Simulation summary

| crystal | space group | system | theory | remark | result |
|---|---|---|---|---|---|
| Ti₆Ga₂P | P6̄2m, hexagonal | Zr_{Ti} defect (12-fold site), 1 in 18 | PBEsol | - | DOS within ~0.4 eV of EF 0.976 states/eV per atom |
| Ba₂ScFeO₆ | Fm3̄m, cubic | Vac_{Sc}⁰ defect, 40-atom cell | r²SCAN | not the ground state | mean radial shift ⟨Δr⟩ of the defect's first neighbours (negative if inward) 0.102 angstrom; largest displacement magnitude among host-lattice atoms 0.102 angstrom |
| AuSb₂S₂ | P1̄, triclinic | Zn_{Au} defect, 1 in 6 | rVV10 | - | DOS within ~0.4 eV of EF 0.257 states/eV per atom |
| ordered Sr₀.₇₅Ca₀.₂₅O | Pm3̄m, cubic | As_{O} defect (next to 2 Ca and 4 Sr), 1 in 16 | r2SCAN+D3(BJ)-ATM | - | calculated largest energy gap near the Fermi level 2.063 eV; calculated gap between the highest occupied and lowest unoccupied levels 0.260 eV |
| VSnS₄ | Imma, orthorhombic | Sn_{V}⁰ defect, 36-atom cell | HISS | - | total spin magnetic moment of the cell 5.045 μ_B; max. atomic spin moment ms 1.828 μ_B |
| ordered PbSe₀.₅Te₀.₅ | Pmm2, orthorhombic | Vac_{Te}⁰ defect, 32-atom cell, from the pure elements | MACE-MPA-0 (machine-learned potential) | - | formation energy E_f 1.61 eV |
| Ba8Sr6Ir | R-3 | La substituting for Ba (12-fold site), 1 in 16 | r²SCAN | - | substitutional energy 0.85 eV |
| RbWCl6 | R-3m | - | MS-PBEl | doubtful: it includes the strain energy of another functional's geometry | E_f -1.06 eV atom⁻¹ |